Computed values

We ran DFT (r2SCAN) on Sn substituting for Al at the Σ5 (310)[001] symmetric tilt grain boundary in RuAl with the CsCl structure (Al substitutional site, 3.2 Å off the boundary plane, 1 solute/0.84 nm²) (remark: not checked against measurements) and found that its energy of the segregated solute minus that of the solute on a substitutional site in bulk RuAl is 0.14 eV.